Simulation summary

Sc2NiPt2Cu (Ibam)
functional: r2SCAN
unscreened intraband plasma energy: 3.24 eV
smallest principal Drude plasma energy ħω_p: 3.06 eV
lowest plasmon energy ħω_pl: 10.10 eV
solar absorptance at zero transmittance: 40 %
T_vis of a 10 nm film: 17 %
width of the hyperbolic region: 0.00 eV

tetragonal Y-Mg-Au-Al compound Y2MgAu3Al4 (P-4m2)
functional: r2SCAN
unscreened intraband plasma energy: 5.13 eV
smallest principal Drude plasma energy ħω_p: 4.28 eV
lowest plasmon energy ħω_pl: 13.95 eV
LSPR quality factor −ε′/ε″ (λ = 633 nm): 0.01
solar absorptance at zero transmittance: 40 %
T_vis of a 10 nm film: 33 %

tetragonal Pt-Ti-Al compound Pt2TiAl (I4/mmm)
functional: r2SCAN
unscreened intraband plasma energy: 4.98 eV
smallest principal Drude plasma energy ħω_p: 2.59 eV
lowest plasmon energy ħω_pl: 13.21 eV
solar absorptance at zero transmittance: 45 %
T_vis of a 10 nm film: 26 %
width of the hyperbolic region: 0.28 eV

rhombohedral Sr-Ag-Au-Zn compound SrAgAuZn (R3m)
functional: r2SCAN
unscreened intraband plasma energy: 5.87 eV
smallest principal Drude plasma energy ħω_p: 3.62 eV
lowest plasmon energy ħω_pl: 3.78 eV
width of the transparency window above the plasmon: 0.00 eV
LSPR quality factor −ε′/ε″ (λ = 633 nm): 1.8
solar absorptance at zero transmittance: 27 %

hexagonal Y-Rh-Al compound YRhAl (P-62m)
functional: r2SCAN
unscreened intraband plasma energy: 3.52 eV
smallest principal Drude plasma energy ħω_p: 2.88 eV
lowest plasmon energy ħω_pl: 15.15 eV
solar absorptance at zero transmittance: 40 %
T_vis of a 10 nm film: 28 %
width of the hyperbolic region: 0.00 eV

monoclinic Y-Pd-Pt compound Y2PdPt (P21/m)
functional: r2SCAN
unscreened intraband plasma energy: 3.80 eV
smallest principal Drude plasma energy ħω_p: 3.14 eV
lowest plasmon energy ħω_pl: 11.59 eV
LSPR quality factor −ε′/ε″ (λ = 633 nm): 0.01
solar absorptance at zero transmittance: 44 %
T_vis of a 10 nm film: 33 %

tetragonal Zr-V-Mn compound ZrV4Mn5 (P4/mmm)
functional: r2SCAN
unscreened intraband plasma energy: 3.93 eV
smallest principal Drude plasma energy ħω_p: 1.58 eV
lowest plasmon energy ħω_pl: 15.47 eV
solar absorptance at zero transmittance: 45 %
T_vis of a 10 nm film: 25 %
width of the hyperbolic region: 0.00 eV

Mg2Pd3In (P-3m1)
functional: r2SCAN
unscreened intraband plasma energy: 7.29 eV
smallest principal Drude plasma energy ħω_p: 7.17 eV
lowest plasmon energy ħω_pl: 13.87 eV
LSPR quality factor −ε′/ε″ (λ = 633 nm): 1.6
solar absorptance at zero transmittance: 25 %
T_vis of a 10 nm film: 53 %

tetragonal Ti2RhSi2 (titanium rhodium silicide) (P4/mbm)
functional: r2SCAN
unscreened intraband plasma energy: 2.00 eV
smallest principal Drude plasma energy ħω_p: 1.32 eV
lowest plasmon energy ħω_pl: 19.75 eV
solar absorptance at zero transmittance: 47 %
T_vis of a 10 nm film: 18 %
width of the hyperbolic region: 0.00 eV

tetragonal CmSiO4 (I41/amd)
functional: r2SCAN
unscreened intraband plasma energy: 0.94 eV
solar absorptance at zero transmittance: 76 %
T_vis of a 10 nm film: 84 %
width of the hyperbolic region: 0.00 eV
average imaginary part of the interband relative permittivity (800–2500 nm): 6.9

orthorhombic Ca-Pt-Ag compound Ca6PtAg5 (Cmmm)
functional: r2SCAN
unscreened intraband plasma energy: 5.52 eV
smallest principal Drude plasma energy ħω_p: 5.45 eV
lowest plasmon energy ħω_pl: 10.43 eV
LSPR quality factor −ε′/ε″ (λ = 633 nm): 1.2
solar absorptance at zero transmittance: 31 %
T_vis of a 10 nm film: 50 %

tetragonal Co-Rh-Pt compound CoRhPt2 (P4mm)
functional: r2SCAN
unscreened intraband plasma energy: 7.06 eV
smallest principal Drude plasma energy ħω_p: 5.81 eV
LSPR quality factor −ε′/ε″ (λ = 633 nm): 0.87
solar absorptance at zero transmittance: 24 %
T_vis of a 10 nm film: 17 %
width of the hyperbolic region: 0.00 eV

Ca3Zn2Ga9 (Immm)
functional: r2SCAN
unscreened intraband plasma energy: 5.01 eV
smallest principal Drude plasma energy ħω_p: 4.60 eV
lowest plasmon energy ħω_pl: 13.39 eV
solar absorptance at zero transmittance: 33 %
T_vis of a 10 nm film: 14 %
width of the hyperbolic region: 0.00 eV

WRu2Ir (Amm2)
functional: r2SCAN
unscreened intraband plasma energy: 4.66 eV
smallest principal Drude plasma energy ħω_p: 4.60 eV
solar absorptance at zero transmittance: 37 %
T_vis of a 10 nm film: 9 %
width of the hyperbolic region: 0.00 eV
average imaginary part of the interband relative permittivity (800–2500 nm): 47

tetragonal Ta-W-Mn compound Ta4WMn5 (P4/mmm)
functional: r2SCAN
unscreened intraband plasma energy: 4.06 eV
smallest principal Drude plasma energy ħω_p: 3.33 eV
lowest plasmon energy ħω_pl: 23.23 eV
solar absorptance at zero transmittance: 43 %
T_vis of a 10 nm film: 10 %
width of the hyperbolic region: 0.00 eV

tetragonal Sr-Y-Zn compound SrY2Zn3 (P4/mmm)
functional: r2SCAN
unscreened intraband plasma energy: 3.66 eV
smallest principal Drude plasma energy ħω_p: 2.42 eV
lowest plasmon energy ħω_pl: 11.98 eV
LSPR quality factor −ε′/ε″ (λ = 633 nm): 0.16
solar absorptance at zero transmittance: 43 %
T_vis of a 10 nm film: 31 %